Computed values

diffusion of the interstitial O along the Σ5 (210)[001] symmetric tilt grain boundary in CsCl-type NiAl | DFT-r2SCAN (remark: not checked against measurements) | segregation energy referenced to the identical defect in bulk NiAl (negative values favor segregation): -2.22 eV